DFT results

HSE06 run on Sb2Se3, sheet finished: theoretical bandgap = 0.99 eV
r2SCAN run on monoclinic Th2Sb2SeS [P21/m, No. 11], at 3 GPa finished: V/N = 25.2 A^3/atom